## Cd5SeTe4 in R3m
bond-order (force field) results
volume: 32.7 Å^3/atom

## Co2Ni2Cu in Immm, (001) surface, 12.4 Å film
DFT (PBEsol) results
mean nearest-neighbor separation: 2.395 Å
extent of the slab's atomic coordinates along the surface normal: 10.97 Å
closest atom–atom distance: 2.375 Å

## MgZn2O3 in R3
r2SCAN meta-GGA results
unit cell dimension a: 5.632 Å
unit-cell edge length c: 15.52 Å

## SrPd2Ge2 in I4/mmm, As substituting for Ge, 10% As
r2SCAN meta-GGA results
unit cell dimension a: 4.405 Å
unit-cell edge length c: 10.27 Å
mean distance between the dopant and its 5 nearest neighbours: 2.595 Å
lattice volume change on a per-atom basis: 0.003 %